At the r²SCAN level, Pd2Pr3Ge3 [No. 63] (remark: 4f moments left out) shows a net magnetization of 0.00 μ_B/atom.

At the r²SCAN+rVV10 level, SiP4Se8 [No. 216] shows a net magnetization of 0.00 μ_B/atom.

According to r²SCAN, Ti4O5 [No. 87] has a net magnetization of 0.00 μ_B/atom.

At the r²SCAN level, Co3Rb8O8 [No. 12] (remark: the magnetic order is undecided) shows a net magnetization of 0.00 μ_B/atom.

According to GGA-PBEsol, Sc3PbN2 [No. 194] has a net magnetization of 0.00 μ_B/atom.

According to r²SCAN, Sr3SiS4 [Pmmm] has a net magnetization of 0.00 μ_B/atom.

According to r²SCAN, Ba4NaB3N6 [No. 229] has a net magnetization of 0.00 μ_B/atom.

According to r²SCAN, CeNa6O5 [No. 107] has a net magnetization of 0.00 μ_B/atom.

At the r²SCAN level, InIrEr [No. 189] (remark: 4f moments left out) shows a net magnetization of 0.00 μ_B/atom.

At the r²SCAN+rVV10 level, MnPbBaS4 [No. 43] shows a net magnetization of 0.00 μ_B/atom.

At the GGA-PBEsol level, Cr2LaSi2C [No. 123] (remark: the magnetic order is undecided) shows a net magnetization of 0.08 μ_B/atom.

According to r²SCAN, Ba3BO3P [No. 194] has a net magnetization of 0.00 μ_B/atom.